Calculated properties

MoNbS2Se2 (P3m1), P3m1 order with 40% unlike pairs by GFN1-xTB (tight binding) → average DOS within approximately ±0.4 eV of the Fermi level 0.522 states/eV per atom
AlInNSb (R3m), +2% biaxial strain in the (0001) plane by r²SCAN (remark: doubtful) → mean Fermi speed 4.671 10⁵ m/s
AlAsN2 (P3m1) by PBEsol → lowest zone-center optical phonon frequency (negative if imaginary) -39.97 1/cm
Ca2MnO6Ti (Fm-3m) by PBEsol+U (remark: not the ground state; doubtful) → electron band mass 0.43 m0
ordered Hf0.25Zr0.75O2 (P-4m2), +2.4% uniaxial strain along [110] by PBE → ΔE vs. the undeformed cell 7.785 meV/atom, uniaxial stress (tension positive) 9.217 GPa
Ga3AlP3Sb (P3m1), on the lattice of Ga3AlAs3Sb by MACE-MPA-0 (machine-learned potential) → modulus of rigidity (Hill average) 31.38 GPa, VRH Young's modulus 75.97 GPa, elastic modulus C11 81.00 GPa, elastic modulus C12 24.63 GPa, elastic modulus C13 19.44 GPa, elastic modulus C33 106.3 GPa
Ag4CoNi3O8 (C2/m) by PBE+U → mean atomic volume 11 A^3/atom
HfPtS4 (P2/m), on the lattice of HfPtSe4 by PBE+D3(BJ) → theoretical electronic band gap 0.8 eV
Al2BCoZr3 (Fd-3m) by PBE → mean atomic volume 17 A^3/atom
ordered Sn0.25Si0.75O2 (R3m) by PBE+D3(BJ) → harmonic mean of the directional hole effective masses 2.192 m0
AuCuSn2 (P3m1) by PBEsol → formation energy per atom -0.1 eV/atom
BiTaCl8 (P2) by PET-OMat-S+D3(BJ) (machine-learned potential) → lowest zone-center optical phonon frequency (negative if imaginary) 27.34 1/cm
ordered Ta0.25Nb0.75C (P-6m2), +0.8% biaxial strain in the (0001) plane by PBE → strain perpendicular to the (0001) plane -0.253 %
C2NTi2V (I4mm) by SCAN → average DOS within approximately ±0.2 eV of the Fermi level 0.406 states/eV per atom
CdZnO2 (Pmc21) by r2SCAN+rVV10 → theoretical direct gap E_g,dir 0.395 eV
CN4Si2 (Aea2), +2.4% biaxial strain in the (001) plane by PBEsol → distance from Si to its farthest first-shell neighbor 1.761 Å, strain perpendicular to the (001) plane -1.404 %
AgF6FeK2 (Fm-3m) by LDA+U (remark: not the ground state) → theoretical electronic band gap 1.3 eV
AlFeLa2O6 (R-3), -0.8% biaxial strain in the (0001) plane by PBE → highest spin magnetic moment among all atomic sites 3.971 μ_B
α-cristobalite-like carbon dioxide, -3.6% biaxial strain in the (001) plane, other dimensions held by LDA → orientationally averaged electronic relative permittivity ε_r,∞ 3.359, orientationally averaged refractive index in the long-wavelength limit 1.833, Δn (n_e − n_o) 0.034; vs observed: unstrained CO2 (cubic): refractive index 1.4 (at 589 nm, solid CO2)
3R-MoSSe (R3m), +2% uniaxial strain along [11-20] by SevenNet-l3i5+D3(BJ) (machine-learned potential) → mean atomic volume 18 A^3/atom
cobalt diantimonide (Pnnm), +1% uniaxial strain along [010] by PBEsol → a-axis length 5.532 Å, lattice parameter b 6.392 Å, lattice parameter c 3.343 Å, ρ 8.498 g/cm³, avg. NN distance r_NN 2.526 Å, shortest center-to-vertex distance in the Co coordination polyhedron 2.526 Å; vs observed: unstrained CoSb2 (arsenopyrite, P21/c): density 8.37 g/cm³ (298 K)
BiO6Pb2Ta (P4/mmm), at 6 GPa by PBE → average DOS within approximately ±0.2 eV of the Fermi level 0.193 states/eV per atom
HfMoS4, two-dimensional structure by PBE → formation energy per atom -1.1 eV/atom
ZnTeCl (P21/m) by r2SCAN+D3(BJ) → mean Te-site bond distance (CN = 4) 2.800 Å